Compound; Symmetry; System; Theory; Remark; Result
Hf3PdCu2Zn3; P-62m; -; DFT (r2SCAN); doubtful: it relaxed to a cell whose proportions differ from the given one's by over 8%; volume 16.1 Å³/atom
La3Ga; P4/mmm; -; DFT-PBEsol; -; lowest optical phonon at the zone centre (negative if imaginary) 50.28 cm⁻¹
SrMgSn2O6; R3; -; MS1; -; energy of formation -2.23 eV/atom
WC-type RuB; -; at 1.5 GPa; rSCAN; -; "density of states within about 0.2 eV of the Fermi level 0.267 states/eV per atom; mean Fermi velocity 6.903 10⁵ m/s"